First-principles data

| crystal | case | method | remark | result |
|---|---|---|---|---|
| gas-phase ligand exchange Ir(acac)(cod) + AlCl3 → Ir(cod)Cl + Al(acac)Cl2 | acac: acetylacetonate, cod: 1,5-cyclooctadiene | r2SCAN-D4//ωB97X-D3(BJ) | not checked against measurements; a lower saddle may exist | enthalpy of the singlet transition state for step 1 of 2 relative to the separated reactants at 298 K -13.4 kJ mol⁻¹ |
| bare tetragonal SrTiO3(001), SrO-ended | ordered monolayer of the sulfonic acid C12H26O3S (R-SO3H → RSO3* + H*, R = dodecyl, H* on a surface anion), 3.3 molecules per nm², 1 per cell | rev-vdW-DF2 | this kind of calculation missed its lab check; such changes were mostly too negative | work function shift ΔΦ on coating (vacuum-level step, excluding band bending) 1.17 eV |
| amorphous In-Ga-Zn oxide (In:Ga:Zn = 5:1:6) | O atom (bonded to 1 In and 3 Zn; 2.93 Å from the defect) at interstitial H (charge -1; as a hydroxyl; nearest metals Zn at 2.6 Å, In at 2.7 Å, Ga at 2.8 Å, In at 2.9 Å and In at 2.9 Å) | DFT-r2SCAN | not checked against measurements; a learned potential made the glass; it may ionize in a larger cell; metals trap two of the electrons, and in HSE06 such forms are almost never as stable as charge +1; without the cell's charged background, about 0.2 eV higher per unit of positive charge; with the core hole its sign may differ | initial-state O 1s core-level binding energy shift relative to the O average in the defect-free film 0.22 eV; initial-state O 1s core-level binding energy shift relative to the same atom in the defect-free structure -0.01 eV |
| gas-phase reaction WF5I + HI → WF4I2 + HF | - | r2SCAN-D4//ωB97X-D3(BJ) | the same calculation in ωB97M-V missed its lab check on activation energies; part of the path wasn't followed, so the barrier may be higher | activation enthalpy at 298 K relative to the separated reactants on the singlet surface 93.3 kJ mol⁻¹ |
| Mo interstitial in hydrogenated amorphous silicon nitride (a-SiN:H, 20 at.% H) | charge state q = 0, lowest-energy site per supercell, averaged over supercells | r2SCAN+rVV10 on r2SCAN geometries | not checked against measurements; the glass is a bond-switching model; the glass settled further in some cells | dissolution energy relative to bulk Mo 2.35 eV; formation energy with μ_Mo set to the energy of an isolated Mo atom -3.64 eV |
| short-circuited W(110)/Pca2_1-ZrO2(001)/W(110) heterostructure | N = 8 cation planes, bcc W electrodes strained to the film lattice, abrupt monodomain model, P from the cubic (Fm-3m) fluorite reference, top interface modified by −1/2 O and +1/2 F per outermost cation, P toward the top interface | TASK on r2SCAN+rVV10 geometries | not checked against measurements | top-interface CBO shift from the stoichiometric-interface value -0.40 eV |
| amorphous In-Ga-Zn oxide (In:Ga:Zn = 1:3:6) | Ga atom (bonded to 4 O at 1.79 to 1.88 Å), defect-free, quenched sample 7 | DFT-r2SCAN | such values missed their lab check; a learned potential made the glass | quadrupole interaction constant C_Q of the ⁷¹Ga nucleus -16.6 MHz; asymmetry parameter η of the electric field gradient tensor 0.58 |
| reaction Hf(MeCp)2(NH)* → Hf(MeCp)2* + NH* on Hf/N-terminated HfN(100) | - | r2SCAN+rVV10//rev-vdW-DF2 | this method puts whole depositions too far uphill; an adsorbate's ring lies on the surface, and has nearly left its metal | reaction energy with each species adsorbed separately 1.70 eV |